Simulation summary

According to PET-OMAD-S (machine-learned potential), TlInS (Cmcm) (remark: without LO-TO splitting) has a highest zone-center phonon of 216 cm⁻¹.
According to PET-OMAD-S (machine-learned potential), NbCu2 (P6/mmm) (at 12 GPa) (remark: without LO-TO splitting) has a highest zone-center phonon of 284 cm⁻¹.